Calculated properties

- CHCHCHCHCH* → CHCHCHCHC* + H* on Ir(111): harmonic transition-state theory on optB88-vdW//rev-vdW-DF2 (remark: the same calculation in rev-vdW-DF2 missed its lab check on barriers) log10(k_1/s⁻¹), forward step, T = 200 °C 9.5, log10(k_1/s⁻¹), forward step, T = 300 °C 10.2, log10(k_1/s⁻¹), forward step, T = 400 °C 10.6, log10 of the reverse reaction rate per site in s⁻¹ at unit coverages and 300 °C 7.3
- MnP-type MoAs, r2SCAN cell and atomic positions, with c > a > b: GGA-PBEsol Fermi velocity averaged over the Fermi surface 3.39 ×10⁵ m/s
- amorphous InGaZnO4 with a low mass density of 5.53 g cm⁻³, O atom (bonded to 1 Ga and 3 Zn; 2.66 Å from the defect) at an O vacancy (charge +2; the missing O was bonded to 2 Ga and 3 Zn; nearest metals Zn at 2.1 Å, Ga at 2.2 Å, Zn at 2.4 Å, Zn at 2.4 Å and Ga at 2.8 Å): LAK on r2SCAN geometries (remark: such values missed their lab check; a learned potential made the glass; includes a lasting rearrangement of the glass) ¹⁷O QCC (C_Q) -2.54 MHz
- the product complex of the gas-phase ligand exchange B(CH3)3 + AlCl3 → BCl(CH3)2 + Al(CH3)Cl2, singlet: r2SCAN-D4//ωB97X-D3(BJ) (remark: not checked against measurements) H − H(separated reactants) at 298 K -2.5 kJ mol⁻¹
- clean Mo(110), reaction MoO2Cl2 → MoOCl2* + O* at a full inhibitor layer of butanoic acid (bound by nPrCOOH → C4H7O* + O* + ½ H2; 3.9 per nm²), 1.54 nm² supercell, gas pressure 10 Pa: transition-state theory on optB88-vdW//r2SCAN+rVV10 (remark: not checked against measurements; a lower path may exist; from a constrained structure, not a true saddle; the inhibitors move aside, over an unknown barrier; the rate leaves out the wait in a deeper state, so may be far too fast; the top may be a constrained point on the way into the layer; with estimated vibrations) Arrhenius activation energy for reaction from the adsorbed state (400 °C) 0.86 eV, log10 k_fwd (k_fwd in s⁻¹, adsorbed reactant) at 400 °C 7.5, decadic logarithm of the reverse reaction rate constant, k in s⁻¹, at 400 °C -0.2, log10 of the reaction probability per surface collision at 400 °C -3.0
- the gas-phase dissociation GeMeCl⁻ → GeCl⁻ + CH3: ωB97M-V//ωB97X-D3(BJ) (remark: not checked against measurements) dissociation energy D_0 2.46 eV
- the reaction CHCCHCHCHC* → CCHCHCHC* + CH* on Ru/Si-terminated CsCl-type RuSi(110): optB88-vdW//rev-vdW-DF2 (remark: the same calculation in rev-vdW-DF2 missed its lab check; the barrier may be too low, as DFT didn't follow the whole path) intrinsic activation energy of the surface step, from the adsorbed reactant 1.57 eV
- protonolysis reaction MoO2F2(g) + N2H4(g) → MoO2(NH2NH)F(g) + HF(g): transition-state theory with Eckart tunneling on PW6B95-D3(BJ)//ωB97X-D3(BJ) (remark: the same calculation in ωB97M-V missed its lab check on rates) decadic logarithm of the reaction rate constant in cm³ per molecule per second at 100 °C in the high-pressure limit -16.5, decadic logarithm of the reaction rate constant in cm³ per molecule per second at 200 °C in the high-pressure limit -16.1, decadic logarithm of the reaction rate constant in cm³ per molecule per second at 300 °C in the high-pressure limit -15.8, decadic logarithm of the reaction rate constant in cm³ per molecule per second at 400 °C in the high-pressure limit -15.6
- gas-phase reaction ZrCp2Cl2 + NH3 → ZrCp2Cl(NH2) + HCl: r2SCAN-D4//PBE0-D3(BJ) (remark: not checked against measurements) ΔH(298 K) of reaction 97.3 kJ mol⁻¹
- amorphous In-Ga-Zn oxide (In:Ga:Zn = 5:1:6), Zn atom (bonded to 4 O; 3.02 Å from the defect) at interstitial H (charge -1; as H on metal; nearest metals Zn at 1.7 Å, Zn at 1.7 Å, Ga at 2.8 Å, Zn at 3.0 Å and In at 3.1 Å): r²SCAN (remark: such values missed their lab check; a learned potential made the glass; usually not the lowest form at this charge) zinc-67 quadrupolar coupling C_Q 34.3 MHz, η (EFG) 0.20
- bare α-Al2O3(0001), surface Al atom (bonded to 3 O, and to I of the adsorbate; 0.5 Å above the adsorbate-free surface's top heavy atom) beside reacted TiI4 (split into I3Ti (on Al and O) and I (on Al)), coverage 0.73 per nm²: r2SCAN on r2SCAN+rVV10 geometries (remark: other products may be lower) ground-state QTAIM charge of Al 2.44 e, Q_Bader of Al (final state, incl. core-hole charge) 2.63 e
- α-quartz SiO2 (space group P3221), Ga on Si's site next to N on O's site, charge +1, spin 1/2, about C1 symmetry, nucleus: Si with 4 O at 1.58 to 1.73 Å, 2.83 Å from the atom with the most spin: HSE (remark: the isotropic part lacks core polarization) isotropic hyperfine constant a(²⁹Si) 8.19 MHz, anisotropic part b of the silicon-29 hyperfine interaction (where A∥ = a + 2b) -0.52 MHz